First-principles data

Q: What does r2SCAN+rVV10 give for Fe2Au5Si (space group Pbam) (remark: not the ground state)?
A: The DOS near EF (about ±0.4 eV) is 0.486 states/eV per atom, the DOS spin polarization near EF is -43.96 % and the maximum site-projected spin moment is 3.218 μ_B.

Task: estimate the rVV10 result for Ta5V3N8 (space group Amm2).
Answer: DOS near EF (about ±0.4 eV) 0.271 states/eV per atom

Q: What does r2SCAN give for WSiO4 (space group Pmm2) (Pmm2 order with 40% unlike pairs)?
A: The DOS near EF (about ±0.4 eV) is 0.221 states/eV per atom.

Task: estimate the MS-B86bl result for Pt3Ni4 (space group Immm) (no spin).
Answer: DOS near EF (about ±0.4 eV) 1.723 states/eV per atom

Q: What does PBEsol give for Ta3WTi2C6 (space group P-3m1) (+1% uniaxial strain along [11-20], other dimensions held)?
A: The DOS near EF (about ±0.4 eV) is 0.329 states/eV per atom, the energy relative to the unstrained structure is 1.972 meV atom⁻¹ and the uniaxial tensile stress (negative in compression) is 5.791 GPa.

Q: What does rSCAN give for PdPt3Si4 (space group P-1) (-4.5% uniaxial strain along [100])?
A: The DOS near EF (about ±0.4 eV) is 0.243 states/eV per atom.

Q: What does OFR2 give for TiMoSi6C8 (space group R3m) (at 20 GPa)?
A: The DOS near EF (about ±0.4 eV) is 0.138 states/eV per atom.

Q: What does LDA give for LaFe4Al8 (space group I4/mmm) (no spin)?
A: The DOS near EF (about ±0.4 eV) is 0.996 states/eV per atom.

Task: estimate the r2SCAN+D3(BJ)-ATM result for BaSrPdAg3Ga4 (space group I212121).
Answer: DOS near EF (about ±0.4 eV) 0.506 states/eV per atom

Q: What does r2SCAN give for UCo2Si2 (space group Fmmm) (+2% biaxial strain in the (001) plane)?
A: The DOS near EF (about ±0.4 eV) is 0.670 states/eV per atom, the DOS spin polarization near EF is 11.48 % and the maximum site-projected spin moment is 2.171 μ_B.

Task: estimate the HSE06 result for Hf3Ru4N7 (space group C2/m).
Answer: DOS near EF (about ±0.4 eV) 0.404 states/eV per atom

Task: estimate the HSE06+D3(BJ) result for AsO2 (space group Pmna) (at 1.5 GPa).
Answer: DOS near EF (about ±0.4 eV) 0.011 states/eV per atom

Q: What does r2SCAN give for TaAg3Al2 (space group P63/mmc) (on the lattice of TaCu3Al2)?
A: The DOS near EF (about ±0.4 eV) is 0.377 states/eV per atom.

Q: What does r2SCAN give for Sc4SiSe2S (space group Cmmm)?
A: The DOS near EF (about ±0.4 eV) is 0.393 states/eV per atom and the configurational energy (I4/mmm ordering taken as zero) is 12.69 meV atom⁻¹.

Task: estimate the OFR2 result for PtAlO4 (space group P-421m).
Answer: DOS near EF (about ±0.4 eV) 0.459 states/eV per atom

Task: estimate the PBEsol result for Ti6MoAl5 (space group Cmmm).
Answer: DOS near EF (about ±0.4 eV) 0.916 states/eV per atom

Task: estimate the r2SCAN result for LaPt5 (space group R3m).
Answer: DOS near EF (about ±0.4 eV) 0.908 states/eV per atom

Task: estimate the PBEsol result for Sc2PdRh (space group P4/mmm).
Answer: DOS near EF (about ±0.4 eV) 0.508 states/eV per atom

Task: estimate the PBEsol result for In5AlP2As4 (space group P4mm) (-2% uniaxial strain along [110]).
Answer: DOS near EF (about ±0.4 eV) 0.445 states/eV per atom, energy relative to the unstrained structure 3.874 meV atom⁻¹ and uniaxial tensile stress (negative in compression) -3.090 GPa

Task: estimate the optB88-vdW result for W2Mo2CrN5 (space group P3m1).
Answer: DOS near EF (about ±0.4 eV) 0.654 states/eV per atom

Task: estimate the rev-vdW-DF2 result for ZrMoN2 (space group P-6).
Answer: DOS near EF (about ±0.4 eV) 0.211 states/eV per atom

Task: estimate the r2SCAN+rVV10 result for Ta2Sn3Te10 (space group P-3m1).
Answer: DOS near EF (about ±0.4 eV) 0.494 states/eV per atom

Task: estimate the r2SCAN result for CaRuCoO6 (space group P-31m).
Answer: DOS near EF (about ±0.4 eV) 0.416 states/eV per atom, DOS spin polarization near EF -25.14 % and maximum site-projected spin moment 1.929 μ_B

Q: What does mBEEF give for Pt10FeNi (space group P2/m) (remark: not the ground state)?
A: The DOS near EF (about ±0.4 eV) is 0.828 states/eV per atom, the DOS spin polarization near EF is -13.60 % and the maximum site-projected spin moment is 3.527 μ_B.